Calculated properties

- hexagonal SiC (silicon carbide) (space group P63mc, #186), aluminum on the silicon sublattice at the Si core of a vacancy-type Frank partial, 4H polytype, Burgers vector 1/4[0001], line along ⟨11-20⟩, fault plane (0001), lowest core structure found, one defect per 12.3 Å of line: r²SCAN shortest interatomic distance to Al at the core in charge state 0 1.96 angstrom, Löwdin charge on Al at the dislocation core in charge state 0 0.85 e, core-centre distance of the minimum-energy site, charge 0 2.4 angstrom, excess Voronoi volume, in the undecorated dislocation core, of the lowest-energy site for defect charge 0 13.7 %